According to LAK on r²SCAN geometries, an O atom (bonded to 1 In and 2 Ga; 3.58 Å from the defect) at interstitial H (charge +1; as a hydroxyl; nearest metals Ga at 2.4 Å, Ga at 2.5 Å, In at 2.6 Å, Ga at 2.7 Å and In at 3.0 Å) in amorphous phase of In-Ga-Zn-O with 1:2:1 cation stoichiometry (remark: such values missed their lab check; a learned potential made the glass) has a C_Q(¹⁷O) of 5.11 MHz.

According to r²SCAN, an O atom (bonded to 3 Ga; to 4 Ga without the defect; 2.90 Å from the defect) at an O vacancy (charge +2; the missing O was bonded to 4 Ga; nearest metals Ga at 2.0 Å, Ga at 2.1 Å, Ga at 2.5 Å, Ga at 2.7 Å and Ga at 3.1 Å) in amorphous Ga2O3 (remark: such values missed their lab check; a learned potential made the glass) has a C_Q(¹⁷O) of 5.39 MHz and a ηQ of 0.56.

According to HSE06 on r²SCAN geometries, an O atom (bonded to 2 Ga and 2 Zn; 2.92 Å from the defect) at an O vacancy holding one H (charge -1; as H on metal; the missing O was bonded to 3 Ga; nearest metals Ga at 1.7 Å, Ga at 1.8 Å, Ga at 2.2 Å, Zn at 2.9 Å and Ga at 3.1 Å) in non-crystalline Ga-Zn oxide of metal composition Ga:Zn = 2:1 (remark: such values missed their lab check; a learned potential made the glass; metals trap two of the electrons) has a C_Q(¹⁷O) of 3.32 MHz.

According to r²SCAN, an O atom (bonded to 2 In and 2 Zn; 2.13 Å from the defect) at interstitial H (charge +1; as a hydroxyl; nearest metals Zn at 2.4 Å, In at 2.6 Å, Zn at 2.8 Å, In at 2.9 Å and In at 2.9 Å) in amorphous In-Zn oxide (In:Zn = 2:1) (remark: such values missed their lab check; a learned potential made the glass) has a C_Q(¹⁷O) of 3.69 MHz and a ηQ of 0.71.

According to LAK on r²SCAN geometries, an O atom (bonded to 1 In and 3 Zn at 1.96 to 2.24 Å) in non-crystalline In-Zn oxide of metal composition In:Zn = 1:5 (pristine, quenched model 6) (remark: such values missed their lab check; a learned potential made the glass) has a C_Q(¹⁷O) of 3.32 MHz.

At the HSE06 on r²SCAN geometries level, an O atom (bonded to 4 Zn; 3.60 Å from the defect) at interstitial H (charge -1; as a hydroxyl; nearest metals Zn at 2.5 Å, Zn at 2.5 Å, In at 2.6 Å, In at 2.9 Å and In at 3.1 Å) in non-crystalline In-Zn oxide of metal composition In:Zn = 1:1 (remark: such values missed their lab check; a learned potential made the glass; it may ionize in a larger cell; metals trap two of the electrons, and in HSE06 such forms are almost never as stable as charge +1; includes a lasting rearrangement of the glass; the sign means little, as η is near 1) shows a C_Q(¹⁷O) of 1.82 MHz.

At the LAK on r²SCAN geometries level, an O atom (bonded to 3 In and 1 Zn; 2.86 Å from the defect) at an O vacancy (charge +2; the missing O was bonded to 3 In and 1 Ga; nearest metals In at 2.2 Å, In at 2.3 Å, In at 2.5 Å, Ga at 2.6 Å and Ga at 3.1 Å) in amorphous phase of In-Ga-Zn-O with 2:1:3 cation stoichiometry (remark: such values missed their lab check; a learned potential made the glass) shows a C_Q(¹⁷O) of 4.20 MHz.

At the r²SCAN level, an O atom (bonded to 2 In, 1 Ga and 1 Zn; 3.36 Å from the defect) at interstitial H (charge -1; as H on metal; nearest metals Zn at 1.6 Å, Ga at 1.9 Å, Ga at 2.7 Å, Zn at 2.7 Å and Zn at 3.6 Å) in amorphous phase of In-Ga-Zn-O with 1:3:2 cation stoichiometry (remark: such values missed their lab check; a learned potential made the glass; usually not the lowest form at this charge) shows a C_Q(¹⁷O) of 3.35 MHz and a ηQ of 0.76.

According to r²SCAN, an O atom (bonded to 3 Ga; 2.38 Å from the defect) at an O vacancy (charge +2; the missing O was bonded to 3 Ga; nearest metals Ga at 1.9 Å, Ga at 2.6 Å, Ga at 2.8 Å, Ga at 3.0 Å and Ga at 3.0 Å) in non-crystalline Ga-Zn oxide of metal composition Ga:Zn = 5:1 (remark: such values missed their lab check; a learned potential made the glass; includes a lasting rearrangement of the glass) has a C_Q(¹⁷O) of 6.64 MHz and a ηQ of 0.21.

At the r²SCAN level, an O atom (bonded to 2 In and 1 Ga; 3.00 Å from the defect) at an O vacancy holding two H (charge +2; as one H on metal and a hydroxyl; the missing O was bonded to 1 In and 2 Ga; nearest metals Ga at 2.0 Å, Ga at 2.1 Å, In at 2.4 Å, In at 3.0 Å and Ga at 3.7 Å) in non-crystalline In-Ga oxide of metal composition In:Ga = 2:1 (remark: such values missed their lab check; a learned potential made the glass) shows a C_Q(¹⁷O) of 4.31 MHz and a ηQ of 0.57.

According to HSE06 on r²SCAN geometries, an O atom (bonded to 2 In and 2 Zn; 3.35 Å from the defect) at interstitial H (charge +1; as a hydroxyl; nearest metals Ga at 2.5 Å, In at 2.7 Å, Ga at 2.9 Å, In at 3.1 Å and Zn at 3.1 Å) in a-InGaZnO4 cooled at a rate of 3 × 10¹² K/s (remark: such values missed their lab check; a learned potential made the glass) has a C_Q(¹⁷O) of -1.77 MHz.

At the LAK on r²SCAN geometries level, an O atom (bonded to 1 In and 2 Ga; 3.12 Å from the defect) at an O vacancy (charge 0; the missing O was bonded to 2 Ga; nearest metals Ga at 1.7 Å, Ga at 1.7 Å, Zn at 2.7 Å, Ga at 2.9 Å and Zn at 3.1 Å) in amorphous phase of In-Ga-Zn-O with 1:4:1 cation stoichiometry (remark: such values missed their lab check; a learned potential made the glass) shows a C_Q(¹⁷O) of 5.09 MHz.